First-principles data

We ran r2SCAN meta-GGA on a Ga atom (bonded to 5 O; 3.30 Å from the defect) at interstitial H (charge -1; as H on metal; nearest metals Ga at 1.6 Å, Zn at 1.8 Å, Ga at 3.0 Å, Zn at 3.2 Å and Ga at 3.3 Å) in a-InGaZnO4 at a low density of 5.24 g/cm³ (remark: not checked against measurements; a learned potential made the glass; usually not the lowest form at this charge; without the cell's charged background, about 0.2 eV higher per unit of positive charge; with the core hole its sign may differ) and found that its initial-state chemical shift of the Ga 1s binding energy from its mean in the defect-free film is -0.60 eV and its initial-state chemical shift of the Ga 1s XPS binding energy from the same atom's defect-free value is -0.03 eV.